Simulation summary

Crystal & Symmetry & System & Method & Electron affinity [eV] \\
\hline
BiGaAl2O6 & C2/c & (110) surface, ending in O over Bi, from the bulk band edges & DFT-r2SCAN & 3.02 \\
alpha-copper iodate(001) surface & - & I-terminated, with O and O beneath, from the bulk band edges & DFT-r2SCAN & 4.45 \\
V$_2$MgO$_4$(110) surface & I4$_1$/a, no. 88 & terminated by a half-occupied layer of Mg, with V$_2$O$_4$, pattern: 2 of 2 that end so beneath, from the bulk band edges & DFT-HSE06 & 2.24 \\
Ca(N3)2 & Fddd & (011) surface, ending in N over N, N and Ca, from the bulk band edges & DFT-r2SCAN & 2.92 \\
YCu7O12 & Im-3 & (110) surface, ending in half a plane of O over O, from the bulk band edges & DFT-HSE06 & 5.04 \\
Sn$_2$Mg$_2$AsP$_3$(11$\bar{1}$) surface & C2, no. 5 & MgSnAsP-terminated, with MgSnP$_2$ beneath, from the bulk band edges & DFT-HSE06 & 3.75 \\
silver nitrite (AgNO$_2$) & Imm2, no. 44 & (100) surface plane, AgNO$_2$-terminated, with AgNO$_2$ beneath, from the bulk band edges & DFT-HSE06 & 3.78 \\
HfZrO4 & I41md & (101) surface, ending in 2 O over 2 O and HfZr3, from the bulk band edges & DFT-r2SCAN & 2.69 \\
UNa$_2$Te$_2$O$_{10}$(001) surface & C2/m, no. 12 & O-terminated, with Te beneath, from the bulk band edges & DFT-HSE06 & 3.62 \\
PbSb$_2$Te$_4$(10$\bar{1}$4) surface & R$\bar{3}$m, no. 166 & Te-terminated, with Sb beneath, from the bulk band edges & DFT-HSE06 & 4.16 \\
C$_{12}$H$_{12}$BN$_8$Tl(001) surface & P$\bar{1}$, no. 2 & terminated by H (out of NH), with a half-occupied layer of C$_2$H$_2$, C, H, N (out of NH) and Tl beneath, from the bulk band edges & r²SCAN+rVV10 & 1.05 \\
Zn$_2$Cd$_3$TeSe$_4$(010) surface & Imm2, no. 44 & CdSe-terminated, with Zn beneath, from the bulk band edges & r²SCAN+rVV10 & 4.56 \\
wurtzite boron phosphide(11$\bar{2}$0) surface & - & BP-terminated, with BP beneath, from the bulk band edges & DFT-r2SCAN & 3.78 \\
Ga$_2$MnF$_6$(110) surface & C2/c, no. 15 & MnF-terminated, with 2 F beneath, from the bulk band edges & r²SCAN+U & 2.02 \\
PdCs$_2$I$_2$Br$_4$(101) surface & I4/mmm, no. 139 & I-terminated, with I beneath, from the bulk band edges & DFT-HSE06 & 5.21 \\
CuHPO4 (copper hydrogen phosphate) & No. 148 & (10-11) surface plane, outermost layer CuHO2, subsurface O and O, from the bulk band edges & DFT-r2SCAN & 5.94 \\